Crystal, System, Theory, Remark, Isotropic ²⁷Al HFCC [MHz], ²⁷Al dipolar hyperfine coupling b (A_∥ = a_iso + 2b) [MHz]
θ-Al2O3, "pair made of O-site F and O-site N, charge +1, spin 1/2, on the O site with 3 Al at a mean 1.83 Å and the O site with 3 Al at a mean 1.79 Å, about C1 symmetry, nucleus: Al with 3 O at 1.75 to 1.79 Å and 1 N at 1.83 Å, 1.83 Å from the atom with the most spin", hybrid DFT (HSE06), the isotropic part lacks core polarization, -32.9, -0.81